First-principles data

crystal, space group, case, theory, average nearest-neighbor outward relaxation at the defect site [Å], largest host-atom relaxation distance [Å]
Re2Al, I4/mmm, "neutral Al-on-Re antisite, 27-atom cell", DFT-PBEsol, 0.014, 0.112
Al1 Ga1 N2, Cm, "neutral vacancy on the N sublattice (V_N) (site 1 of 6), 36-atom simulation cell", DFT-PBEsol, -0.085, 0.133
Al3 As1 Ga1 P3, Cm, "neutral vacancy on the P sublattice (V_P) (next to 2 Al and 2 Ga), -1% biaxial strain in the (001) plane of the ordered structure, 32-atom supercell", DFT-PBEsol, -0.238, 0.574
Al1 Ga2 In1 P4, Cm, "neutral vacancy on the Ga sublattice (V_Ga) (site 1 of 2), 32-atom simulation cell", DFT-PBEsol, -0.193, 0.685
C1 Ge3 Si4, R3m, "neutral antisite Ge on the Si sublattice (Ge_Si) (site 3 of 4), 32-atom simulation cell", DFT-r2SCAN, 0.051, 0.054
Ta4N4SeS3, I4mm, "neutral N vacancy, 24-atom cell", DFT-PBEsol, 0.047, 0.104
O4 Ti1 Zr1, P21/m, "neutral vacancy on the O sublattice (V_O) (site 1 of 4), 24-atom simulation cell", DFT-PBEsol, -0.020, 0.189
GeSi7, Pm, "neutral Si vacancy (site 4 of 7), 32-atom cell", DFT-PBEsol, -0.475, 1.176